DFT results

compound & case & functional & remark & Bader charge of the attacked Ta [e] & Bader charge of the leaving O [e] \\
\hline
amorphous Ta$_{2}$O$_{5}$ network & reaction Ta-O + CH3OH → Ta-OCH3 + H-O of one molecule with one Ta-O bond, at one 1.9 Å bond picked for a low transition state, with the attacked Ta bonded to 6 O, and the leaving O to 2 Ta at an angle of 130° to the bond, before the molecule comes & r2SCAN+rVV10 & a learned potential made the glass & 2.96 & -1.18 \\